[PBEsol at r²SCAN's lattice] 3C-SiC, P_Si-Vac_C complex, 3C polytype, charge +2, C3v symmetry: average P–C bond length over 3 bonds to the defect P = 1.825 angstrom